Simulation summary

first intermediate in the aqueous cleavage of the Al-O bond of Al(OH)2(H2O)-OSi(OH)3 (a cluster model of a silicate of Al) by NH3, 3 further explicit waters, etchant at 1 mol/L, a path on which the metal first binds the new group; at this point: with the bond whole and a new group other than water on the metal; ωB97M-V/SMD//B3LYP-D4; bond order (Wiberg) of the new Al–N linkage 0.35